alpha-gold monoselenide (initial space group C2/m, form 2) was studied in DFT (PBE) (remark: doubtful: it includes the strain energy of another functional's geometry), where its energy relative to the C2/m (form 1) structure equals -6.52 meV/atom.